Simulation summary

With r2SCAN+rVV10, we obtain for polar Pca2₁ ZrO2 with cation-site fractions of 6.25% Zn and 6.25% W (stress-free, one quasi-random Zr28Zn2W2O64 cell) a mean Bader net atomic charge on zinc of 1.41 e, a mean Bader net atomic charge on zirconium of 2.69 e, a mean Bader net atomic charge on tungsten of 3.14 e and a mean Bader net atomic charge on oxygen of -1.32 e.